Calculated properties

## the third transition state in the aqueous cleavage of the Si-O bond of SiF3-OSi(OH)F2 (a cluster model of SiO2) by HF with H3O⁺, 3 further explicit waters, etchant at 1 mol/L, its parts already together, associative path; at this point: H transfer
ωB97M-V/SMD//B3LYP-D4 results
Si-O Wiberg bond order (bond to the leaving group): 0.43
intrinsic atomic orbital charge on the central Si: 2.01 e
intrinsic atomic orbital charge on the leaving O: -0.93 e

## monoclinic HfO2 (space group P21/c), interstitial B, net spin 1 μB at charge 0 and 0 μB at charge -1
HSE06 results
remark: one charge is never the lowest (negative U); such energies were too low in their lab check
vertical photoionization energy (electron release from charge -1): 2.52 eV

## Ca2HfO4 (Ruddlesden-Popper), (001) film at +2% biaxial strain, space group Pbca, the ideal Ruddlesden-Popper cell's axes a ≤ b, single domain at 0 K and fixed strain
GGA-PBEsol results
remark: not checked against measurements
lowest principal static permittivity: 13.6
middle principal static permittivity: 25.0
highest principal static permittivity: 26.2

## oxidation of the Ge–H bond in the Ge cluster model GeH(GeH3)(OH)-H by H2O2 in aqueous solution, 3 further explicit waters, etchant at 1 mol/L, one-step oxidation
ωB97M-V/SMD//B3LYP-D4 results
remark: this method missed its lab check; B3LYP-D4 and ωB97M-V disagree, so the saddle may be misplaced; probably too high, as this functional overestimates saddles with a long O-O bond; ωB97M-V's barriers for Ge and SiGe are far above those from measured etch rates
Gibbs energy barrier at 25 °C (largest rise from the reactants or any minimum reached first): 159.7 kJ/mol
log10 of the Eyring rate per bond in s⁻¹ (25 °C, 1 mol/L of etchant): -15.2
log10 of the second-order Eyring rate constant per bond in L mol⁻¹ s⁻¹ (25 °C, dilute limit): -15.2

## single Ru adatom on clean TiN(100), unreacted with the surface
r2SCAN+rVV10 results
remark: this method missed its lab check
binding energy against the free atom (positive if bound): 3.64 eV

## dissociation of adsorbed Ru(cyclo[C(CH2CH2)CHCHCHCH]) into Ru* and cyclo[C(CH2CH2)CHCHCHCH]* on Ru(10-11)
harmonic transition-state theory on optB88-vdW//rev-vdW-DF2 results
remark: the same calculation in rev-vdW-DF2 missed its lab check on barriers; DFT didn't follow the whole path
log10 of the forward rate constant in s⁻¹ (200 °C): -2.8
log10 of the forward rate constant in s⁻¹ (300 °C): -0.2
log10 of the forward rate constant in s⁻¹ (400 °C): 1.6
log10 of the backward rate constant in s⁻¹ (300 °C, per site at unit coverages): -1.1

## hexagonal Ti (titanium) (space group P63/mmc), nitrogen hopping between interstitial positions, in the slowest direction, within the (001) plane
PBEsol + harmonic transition-state theory on rescaled r2SCAN geometries and vibrations results
remark: the same calculation in r2SCAN missed its lab check on diffusivities
log10 of the diffusivity in m²/s (100 °C): -38.1
log10 of the diffusivity in m²/s (400 °C): -23.7
log10 of the diffusivity in m²/s (800 °C): -17.1
activation energy of diffusion (Arrhenius slope at 400 °C): 2.39 eV
log10 of the diffusion prefactor D0 in m²/s (400 °C): -5.9

## zinc-blende gallium arsenide (space group F-43m), oxygen substitutional on arsenic, charge -1, O relaxed off the site, no free-carrier scattering, 1e20 defects/cm³, 300 K, relaxation-time approximation
PBEsol (partly with r2SCAN force constants) + T-matrix and Boltzmann transport results
remark: the same calculation in r2SCAN missed its lab check on dopants that give free carriers; the defect's scattering is probably a little low; from a small supercell, whose images affect the defect strongly; rough, as an atom is too loosely held to be harmonic
phonon frequency (below which 50% of the heat is carried): 1.9 THz
phonon mean free path (below which 50% of the heat is carried): 41 nm

## amorphous Si3N4 film surface with NH2 and NH site densities of 4.3 and 4.3 nm⁻², respectively, reaction iPrOH → OiPr* + H* (by O-H scission, opening one of the surface's Si-N bonds; iPrOH = isopropanol), 1.16 nm² cell, gas at 10 Pa
transition-state theory on HSE06-D3(BJ)//r2SCAN+rVV10 results
remark: r2SCAN+rVV10 missed its lab check on sticking probabilities; its edge-sharing tetrahedra may be unusually reactive; one patch of a glass that a learned potential made; the slab has a lower form
Arrhenius activation energy of the reaction from the adsorbed state (250 °C): 1.36 eV
log10 of the rate constant of the reaction from the adsorbed state in s⁻¹ (250 °C): -1.4
log10 of the reverse rate constant in s⁻¹ (250 °C): -1.9
log10 of the forward rate per site in s⁻¹, ignoring the reverse reaction (250 °C): -6.0

## HfZrO4 (space group Pc), Ga on Hf's site, polar orthorhombic phase, Hf and Zr in alternate (001) planes, charge 0, spin 1/2, about C1 symmetry, nucleus: Zr with 7 O at 2.01 to 2.36 Å, 2.36 Å from the atom with the most spin
DD-PBE0 on HSE06 geometries results
remark: a lower, rearranged state exists; the isotropic part is numerically unsure by about 3 MHz; the isotropic part lacks core polarization
isotropic ⁹¹Zr hyperfine coupling a: 5.65 MHz

## a-InGaZnO4 at a low density of 4.75 g/cm³, O atom (bonded to 3 In; 3.38 Å from the defect) at an O vacancy holding one H (charge +1; as H on metal; the missing O was bonded to 2 In and 1 Ga; nearest metals Ga at 1.8 Å, In at 2.3 Å, In at 2.4 Å, Ga at 3.3 Å and Zn at 3.4 Å)
r²SCAN results
remark: such values missed their lab check; a learned potential made the glass
quadrupole coupling C_Q of ¹⁷O: 5.64 MHz
field-gradient asymmetry η: 0.33

## NO/α-cristobalite SiO2(101), single-silanol density 4.9 nm⁻², coverage 0.61 per nm², intact
rev-vdW-DF2//r2SCAN+rVV10 results
remark: the same calculation in r2SCAN+rVV10 missed its lab check
adsorption energy (negative if bound): -0.18 eV

## cubic Y2O3 (space group Ia-3), interstitial Pt, in the growth that favours it most, with chemical potentials relative to the elements of 0 eV for Pt
r2SCAN with HSE06 band edges results
remark: a lower state may be missing; the defect may not keep this charge in a larger cell; not checked against measurements
formation energy with Fermi level at valence band top (charge -4): 23.28 eV

## gallium zinc oxide (amorphous, 5 Ga per 1 Zn), Ga atom (bonded to 5 O at 1.90 to 2.00 Å), defect-free, quenched sample 1
r2SCAN with semicore states results
remark: such values missed their lab check; a learned potential made the glass; the sign means little, as η is near 1
quadrupole coupling C_Q of ⁷¹Ga: 16.8 MHz

## Ca/Hf co-doped rocksalt AlN with 25% Ca and 25% Hf on the cation sites, stress-free, one quasi-random Al24Ca12Hf12N48 cell
r2SCAN+rVV10 results
remark: this method missed its lab check
energy relative to the wurtzite phase: 72.1 meV per formula unit

## polar orthorhombic (Pca21) HfO2 with Gd on 6.25% of the cation sites, Ce on 3.12% of the cation sites and compensating vacancies on 1.56% of the O sites, stress-free, one quasi-random Hf29Gd2CeO63 cell, single domain, axis 1 the long one and 3 along the polarization as counted from fluorite
HSE06 results
remark: not checked against measurements
elastic constant C44: 88 GPa
elastic constant C55: 76 GPa
elastic constant C66: 114 GPa

## isolated system of one neutral aluminum atom and one neutral thallium atom, lowest electronic state found, positive if the Tl end is positive
scalar-relativistic r2SCAN results
dipole moment (0.25 Å apart): -4.31 D
dipole moment (0.3 Å apart): -5.11 D
dipole moment (0.35 Å apart): -2.64 D
dipole moment (0.4 Å apart): -1.37 D
dipole moment (0.45 Å apart): -0.31 D
dipole moment (0.5 Å apart): 0.72 D

## dissociation of adsorbed SiBrN(CH3)2 into adsorbed N(CH3)2 and SiBr on the Si-terminated Mo3Si(110) surface
rev-vdW-DF2 results
remark: this method missed its lab check
activation barrier from the adsorbed reactant: 0.71 eV

## amorphous oxide with a metal composition of In:Ga:Zn = 1:3:2, Zn atom (neighbours O at 1.94, 1.95 and 2.14 Å; H at 1.67 Å; nearest metal Ga at 3.02 Å; 1.67 Å from the defect) at an O vacancy holding one H (charge +1; as H on metal; the missing O was bonded to 1 In, 1 Ga and 2 Zn; nearest metals Ga at 1.8 Å, Zn at 1.9 Å, In at 2.4 Å, Zn at 2.6 Å and Ga at 3.6 Å)
r²SCAN results
remark: not checked against measurements; a learned potential made the glass; without the cell's charged background, about 0.2 eV higher per unit of positive charge; with the core hole its sign may differ
initial-state Zn 1s binding-energy shift (relative to its element's mean in the defect-free film): 0.70 eV
initial-state Zn 1s binding-energy shift (relative to the same atom without the defect): 0.41 eV

## the aqueous cleavage of the Si-O bond of Si(CH=CH2)(OH)2-OSiH3 (a cluster model of a low-k film or a silane's monolayer) by water, 3 further explicit waters, in pure water, associative path
r2SCAN-D4/SMD//B3LYP-D4 results
remark: this method missed its lab check; the change with temperature is unreliable
log10 of the Eyring rate per bond in s⁻¹ (80 °C, in pure water): -1.3
log10 of the Eyring rate per bond in s⁻¹ (160 °C, in pure water): -0.5

## gaseous BCl3(NHMe2), name: trichloro(dimethylamine)boron
ωB97X-D3(BJ) results
B-Cl distance (center to ligand): 1.827 Å
B-N distance: 1.630 Å
smallest Cl-B-Cl angle: 110 degrees
largest Cl-B-Cl angle: 113 degrees
smallest Cl-B-N angle: 106 degrees
largest Cl-B-N angle: 108 degrees

## ZrMoSi (space group Pnma), r2SCAN structure, axes b < a < c
PBEsol + Boltzmann transport with a constant mean free path results
remark: the same calculation in r2SCAN missed its lab check; a component's sign depends on the scattering that is assumed
ordinary weak-field Hall coefficient at 295 K (negative if electron-like) (field along a): 0.510 ×10⁻¹⁰ m³/C
ordinary weak-field Hall coefficient at 295 K (negative if electron-like) (field along b): -4.72 ×10⁻¹⁰ m³/C
ordinary weak-field Hall coefficient at 295 K (negative if electron-like) (field along c): -2.34 ×10⁻¹⁰ m³/C
ordinary weak-field Hall coefficient at 295 K (negative if electron-like) (averaged over directions): -2.18 ×10⁻¹⁰ m³/C

## aqueous cleavage of the Si-N bond of Si(NH2)2-NH in the ring Si(NH2)2NH(SiH2NH) (a cluster model of silicon nitride) by water, 3 further explicit waters, in pure water, associative path
PBE0-D3(BJ)/SMD//B3LYP-D4 results
remark: this method missed its lab check; in ωB97M-V/SMD it lies below a neighboring minimum, so is no barrier from that side
Gibbs energy of the third transition state relative to the separated reactants (Si-N breaks and H transfer, 25 °C): -26.9 kJ/mol

## the reaction SiCl3N(C(CH3)(NCH3))(CH3)* → SiCl2N(C(CH3)(NCH3))(CH3)* + Cl* on Si-terminated NiSi2(111)
optB88-vdW//rev-vdW-DF2 results
remark: the same calculation in rev-vdW-DF2 missed its lab check; a lower, chelated state may have been missed; the saddle is mainly another motion than the bond's breaking
activation barrier from the adsorbed reactant: 0.30 eV